Compound; Case; Method; Remark; Quadrupole coupling C_Q of ¹⁷O [MHz]; Field-gradient asymmetry η
amorphous form of InGaZnO4; "O atom (bonded to 2 In and 2 Zn; 2.75 Å from the defect) at interstitial H (charge +1; as a hydroxyl; nearest metals Zn at 2.5 Å, Zn at 2.5 Å, In at 2.6 Å, In at 2.8 Å and In at 3.1 Å)"; r²SCAN; "such values missed their lab check; a learned potential made the glass; includes a lasting rearrangement of the glass"; -2.43; 0.36